DFT results

DFT-PBEsol predicts that Ag3AuCs6I2 (C2, #5) has a formation energy referenced to the C2/c phases of Cs3Au2I and Cs3Ag2I of 0.350 meV per atom.